DFT results

Ba2PdSi (R3m) | DFT (r2SCAN) | shear modulus: 6 GPa | Young's modulus: 16 GPa
Mg2Sn5Se12 (#10) | DFT (r2SCAN) | density: 5.21 g/cm³ | energy above competing phases: 30 meV/atom | cohesive energy: 3.24 eV/atom
Cs2Te2 (Cmmm) | r2SCAN+rVV10 | bulk modulus: 15 GPa
Ni6PtSn (#225) | DFT (r2SCAN) | largest atomic moment: 0.62 μB | magnetisation: 0.43 T | size of the spin polarisation at Fermi level: 40 % | lead of parallel spins over the best other order: 33 meV per magnetic atom
CdZnMn2Te4 (#111) | r2SCAN+rVV10 | largest atomic moment: 4.33 μB | magnetisation: 0.00 T | lead of parallel spins over the best other order: -68 meV per magnetic atom
(110)-oriented Zn15Sn8GeSi8As32 surface (#81) | DFT (r2SCAN) | surface energy: 0.63 J/m²
Al3TiN4 (#31) | r2SCANh | net moment: 0.00 μB per atom
CsNi2SiO3(AsO4) (#148) | r2SCAN+U+rVV10 | net moment: 0.00 μB per atom
Sr10Ni5O19 (#71), neutral O vacancy defect (Vac_O) | DFT (r2SCAN) | change of the net moment by a vacancy: -0.20 μB
(114)-oriented ZrCo2Al5 surface (#139) | DFT (r2SCAN) | surface energy: 1.91 J/m²
Fe4CoSb4 (I4/m), double counting: fixed, kelvin: 600 | r2SCAN+DMFT at 600 K with a fixed double counting | magnetic ions' share of the states at the poorer edge of the gap by DMFT, taken as 0 if there is no gap or a wide band sets it: 0.00 %
GeTa4Te4 (Pbam), (100) surface | r2SCAN+rVV10 (remark: perhaps lowered by a distortion) | surface energy: 0.17 J/m²
reidite-type hafnium(IV) silicate | hybrid DFT (HSE06) | theoretical least direct gap: 6.89 eV
CoGa2 (Fddd) | r2SCAN+rVV10 | volume: 13.1 Å³ per atom
(110)-oriented LaZnSbO surface (#129) | DFT (r2SCAN) (remark: on (110), next to La and O) | energy of H2's fragments side by side in r2SCAN: 0.74 eV
Mg2IrGa (#194) | DFT (r2SCAN) | density: 7.42 g/cm³ | energy above competing phases: -39 meV/atom | cohesive energy: 3.85 eV/atom | states at Fermi level: 0.52 per eV per atom